{"compound": "octafluorocyclobutane adsorbed on fluorinated rutile SnO2(110), with 4.7 terminal F and 4.7 bridging F per nm²", "system": "coverage 0.78 × 10¹⁴ cm⁻², molecular state", "method": "r2SCAN+rVV10", "E_def,surf [eV]": 0.02, "deformation energy of the adsorbate [eV]": 0.02, "interaction energy between the distorted adsorbate and distorted surface [eV]": -0.55, "ΔEc,nl on adsorption (nonlocal dispersion term) [eV]": -0.39}
{"compound": "ZnEt2 adsorbed on bare WC(0001), ending in W", "system": "coverage 1.14 × 10¹⁴ cm⁻², molecular state", "method": "r2SCAN+rVV10", "remark": "at best metastable, as a reacted form is lower in r2SCAN+rVV10", "E_def,surf [eV]": 0.12, "deformation energy of the adsorbate [eV]": 0.49, "interaction energy between the distorted adsorbate and distorted surface [eV]": -2.52, "ΔEc,nl on adsorption (nonlocal dispersion term) [eV]": -0.64}
{"compound": "GaMe3 adsorbed on bare monoclinic ZrO2(001)", "system": "coverage 0.93 × 10¹⁴ cm⁻², molecular state", "method": "r2SCAN+rVV10", "remark": "the surface is metastable, as it has a lower form", "E_def,surf [eV]": 0.53, "deformation energy of the adsorbate [eV]": 0.84, "interaction energy between the distorted adsorbate and distorted surface [eV]": -2.98, "ΔEc,nl on adsorption (nonlocal dispersion term) [eV]": -0.46}
{"compound": "W(CO)₆ adsorption on Ge(100)-2×1 with a single H on each atom of every dimer", "system": "coverage 0.78 × 10¹⁴ cm⁻², molecular state", "method": "r2SCAN+rVV10", "E_def,surf [eV]": 0.00, "deformation energy of the adsorbate [eV]": 0.01, "interaction energy between the distorted adsorbate and distorted surface [eV]": -0.47, "ΔEc,nl on adsorption (nonlocal dispersion term) [eV]": -0.36}
{"compound": "ZnEt2 adsorbed on bare diamond(100), with symmetric dimers (2×1)", "system": "coverage 0.99 per nm², intact", "method": "r2SCAN+rVV10", "remark": "a lower magnetic state wasn't used; at best metastable, as a reacted form is lower in r2SCAN+rVV10", "E_def,surf [eV]": 0.30, "deformation energy of the adsorbate [eV]": 1.52, "interaction energy between the distorted adsorbate and distorted surface [eV]": -3.14, "ΔEc,nl on adsorption (nonlocal dispersion term) [eV]": -0.51}
{"compound": "Ru(EtCp)2 adsorbed on GaN(0001), with NH2 on three in four of the top Ga atoms and NH3 on the rest", "system": "coverage 0.95 × 10¹⁴ cm⁻², molecular state", "method": "r2SCAN+rVV10", "remark": "the slab has an unscreened polarization field", "E_def,surf [eV]": 0.00, "deformation energy of the adsorbate [eV]": 0.01, "interaction energy between the distorted adsorbate and distorted surface [eV]": -0.74, "ΔEc,nl on adsorption (nonlocal dispersion term) [eV]": -0.57}
{"compound": "MoCl₅ adsorbate on the Ti-terminated face of bare TiN(111)", "system": "coverage 1.08 × 10¹⁴ cm⁻², molecular state", "method": "r2SCAN+rVV10", "remark": "may include a change of the slab's magnetic state; the slab's magnetism is unchecked; the slab's magnetism is probably much exaggerated; at best metastable, as a reacted form is lower in r2SCAN+rVV10", "E_def,surf [eV]": 0.27, "deformation energy of the adsorbate [eV]": 2.36, "interaction energy between the distorted adsorbate and distorted surface [eV]": -11.77, "ΔEc,nl on adsorption (nonlocal dispersion term) [eV]": -0.80, "change in vibrational zero-point energy (ZPE) due to adsorption [eV]": 0.02, "highest normal-mode wavenumber of the adsorbate in the harmonic approximation [cm⁻¹]": 356}
{"compound": "clean GaSb(110) with adsorbed OH", "system": "coverage 0.63 × 10¹⁴ cm⁻², molecular state", "method": "r2SCAN+rVV10", "E_def,surf [eV]": 0.94, "deformation energy of the adsorbate [eV]": 0.00, "interaction energy between the distorted adsorbate and distorted surface [eV]": -3.77, "ΔEc,nl on adsorption (nonlocal dispersion term) [eV]": -0.08, "change in vibrational zero-point energy (ZPE) due to adsorption [eV]": 0.12, "highest normal-mode wavenumber of the adsorbate in the harmonic approximation [cm⁻¹]": 3780}
{"compound": "SiMe4 adsorbed on 4H-SiC(0001), with one H on each top Si atom", "system": "coverage 1.02 × 10¹⁴ cm⁻², molecular state", "method": "r2SCAN+rVV10", "E_def,surf [eV]": 0.00, "deformation energy of the adsorbate [eV]": 0.00, "interaction energy between the distorted adsorbate and distorted surface [eV]": -0.26, "ΔEc,nl on adsorption (nonlocal dispersion term) [eV]": -0.23}
{"compound": "CoCp2 adsorbed on Si(100)-(2×1), with one NH2 and one H on each dimer, and every NH2 on the same side of the row", "system": "coverage 0.85 × 10¹⁴ cm⁻², molecular state", "method": "r2SCAN+rVV10", "E_def,surf [eV]": 0.07, "deformation energy of the adsorbate [eV]": 0.01, "interaction energy between the distorted adsorbate and distorted surface [eV]": -0.71, "ΔEc,nl on adsorption (nonlocal dispersion term) [eV]": -0.40}
{"compound": "SiMe3Cl adsorbed on α-quartz SiO2(10-10) with 7.6 vicinal silanols per nm²", "system": "coverage 0.76 × 10¹⁴ cm⁻², molecular state", "method": "r2SCAN+rVV10", "E_def,surf [eV]": 0.11, "deformation energy of the adsorbate [eV]": 0.02, "interaction energy between the distorted adsorbate and distorted surface [eV]": -0.58, "ΔEc,nl on adsorption (nonlocal dispersion term) [eV]": -0.25}
{"compound": "CO on C-type (bixbyite) In₂O₃(111) after fluorination to 10.1 F per square nanometre", "system": "coverage 0.56 × 10¹⁴ cm⁻², molecular state", "method": "r2SCAN+rVV10", "remark": "one of several forms of this termination", "E_def,surf [eV]": 0.09, "deformation energy of the adsorbate [eV]": 0.00, "interaction energy between the distorted adsorbate and distorted surface [eV]": -0.68, "ΔEc,nl on adsorption (nonlocal dispersion term) [eV]": -0.13, "change in vibrational zero-point energy (ZPE) due to adsorption [eV]": 0.05, "highest normal-mode wavenumber of the adsorbate in the harmonic approximation [cm⁻¹]": 2259}
{"compound": "InMe3 adsorbed on hydroxylated MgO(111), with 13.1 bridging OH per nm²", "system": "coverage 1.09 × 10¹⁴ cm⁻², molecular state", "method": "r2SCAN+rVV10", "E_def,surf [eV]": 0.46, "deformation energy of the adsorbate [eV]": 0.35, "interaction energy between the distorted adsorbate and distorted surface [eV]": -1.98, "ΔEc,nl on adsorption (nonlocal dispersion term) [eV]": -0.38}
{"compound": "B₂H₆ on fluorinated TiO₂(101) (anatase) carrying 5.2 terminal F and 5.2 bridging F per square nanometre", "system": "coverage 0.86 × 10¹⁴ cm⁻², molecular state", "method": "r2SCAN+rVV10", "E_def,surf [eV]": 0.00, "deformation energy of the adsorbate [eV]": 0.00, "interaction energy between the distorted adsorbate and distorted surface [eV]": -0.23, "ΔEc,nl on adsorption (nonlocal dispersion term) [eV]": -0.16}
{"compound": "EtOH adsorbed on AlN(10-10), with one NH2 on each top Al and one H on each top N", "system": "coverage 1.08 × 10¹⁴ cm⁻², molecular state", "method": "r2SCAN+rVV10", "E_def,surf [eV]": 0.22, "deformation energy of the adsorbate [eV]": 0.07, "interaction energy between the distorted adsorbate and distorted surface [eV]": -0.94, "ΔEc,nl on adsorption (nonlocal dispersion term) [eV]": -0.21}
{"compound": "WF6 adsorbed on amorphous Ta2O5 with 4.7 OH per nm²", "system": "coverage 0.79 per nm², intact", "method": "r2SCAN+rVV10", "remark": "one small patch, and a learned potential made the glass; the surface is metastable, as it has a lower form", "E_def,surf [eV]": 0.75, "deformation energy of the adsorbate [eV]": 1.56, "interaction energy between the distorted adsorbate and distorted surface [eV]": -3.50, "ΔEc,nl on adsorption (nonlocal dispersion term) [eV]": -0.37}
{"compound": "acetylacetone (enol) adsorbed on fluorinated α-Al2O3(1-102), with 8.2 terminal F and 8.2 bridging F per nm²", "system": "coverage 0.82 per nm², intact", "method": "r2SCAN+rVV10", "remark": "the surface is metastable, as it has a lower form; a bond of the surface opens", "E_def,surf [eV]": 1.67, "deformation energy of the adsorbate [eV]": 1.01, "interaction energy between the distorted adsorbate and distorted surface [eV]": -5.39, "ΔEc,nl on adsorption (nonlocal dispersion term) [eV]": -0.38}
{"compound": "Ti(NMe2)4 adsorbed on hydroxylated β-Ga2O3(010), with 5.8 terminal OH and 5.8 bridging OH per nm²", "system": "coverage 0.73 per nm², intact", "method": "r2SCAN+rVV10", "remark": "partly dissociated, with a bond stretched by over 18%; at best metastable, as a reacted form is lower in r2SCAN+rVV10", "E_def,surf [eV]": 1.29, "deformation energy of the adsorbate [eV]": 2.00, "interaction energy between the distorted adsorbate and distorted surface [eV]": -4.61, "ΔEc,nl on adsorption (nonlocal dispersion term) [eV]": -0.93}
{"compound": "clean GaAs(110) with adsorbed AsH₃", "system": "coverage 0.74 × 10¹⁴ cm⁻², molecular state", "method": "r2SCAN+rVV10", "E_def,surf [eV]": 0.10, "deformation energy of the adsorbate [eV]": 0.09, "interaction energy between the distorted adsorbate and distorted surface [eV]": -0.85, "ΔEc,nl on adsorption (nonlocal dispersion term) [eV]": -0.18, "change in vibrational zero-point energy (ZPE) due to adsorption [eV]": 0.06, "highest normal-mode wavenumber of the adsorbate in the harmonic approximation [cm⁻¹]": 2266}
{"compound": "O2 adsorbed on bare Ag(111)", "system": "coverage 0.87 per nm², intact", "method": "r2SCAN+rVV10", "E_def,surf [eV]": 0.03, "deformation energy of the adsorbate [eV]": 0.20, "interaction energy between the distorted adsorbate and distorted surface [eV]": -0.48, "ΔEc,nl on adsorption (nonlocal dispersion term) [eV]": -0.15, "change in vibrational zero-point energy (ZPE) due to adsorption [eV]": 0.01, "highest normal-mode wavenumber of the adsorbate in the harmonic approximation [cm⁻¹]": 1132}